## AlPS2Te2 (C2, No. 5)
HSE06@PBE results
theoretical smallest direct gap: 1.206 eV

## Ga2AlPAs2 (Imm2, No. 44)
DFT-PBE results
remark: doubtful
static dielectric constant: 13.7

## ZnCd2WN4 (Pc, No. 7), +1.5% biaxial strain in the (001) plane
WC results
hole mass (harmonic mean over directions): 1.257 m_e

## PtCuGa (F-43m, No. 216), on the lattice of PtCuNi
DFT-PBEsol results
mean distance to the nearest neighbour: 2.402 Å
mean distance from the Ga site to its 4 nearest neighbours: 2.402 Å